Calculated properties

When perovskite BaHfS3 is calculated with r2SCAN+rVV10, the ΔE_f is -2.16 eV/atom. When the (100) facet of monoclinic BaMg6Si2 [C2/m] is calculated with r2SCAN, the surface energy per unit area is 0.68 J/m2. When cubic HfGa26As27 [F-43m] is calculated with HSE06, the theoretical band gap E_g is 0.00 eV. We ran r2SCANh on La2Sn2O7 pyrochlore and found that its theoretical band gap E_g is 4.41 eV. In the lab, it shows an optical gap of 3.93 eV (cubic, hydrothermal powder, 13 nm crystallites, from absorption edge, UV-vis diffuse reflectance). When cubic TaNb3 [Pm-3n] is calculated with r2SCAN, the total magnetic moment per atom is 0.00 Bohr magnetons per atom. When the (110) facet of cubic BaAuGa [P2_13] is calculated with r2SCAN, the workfunction is 2.33 eV. We ran r2SCAN+rVV10 on rhombohedral PbBi2S4 [R-3m] and found that its bulk modulus K is 39 GPa. Experiment gives PbBi2S4 (galenobismutite, Pnma) a bulk modulus of 43.9 GPa (single crystal, single-crystal X-ray diffraction). When interstitial Li in rhombohedral As2Te2S [R-3m] is calculated with the study of a defect (r2SCAN+rVV10, against HSE06's band edges), the defect formation energy at mid-gap under the most favorable growth conditions is 1.07 eV and the interstitial formation energy at mid-gap (elemental reference) is -1.16 eV.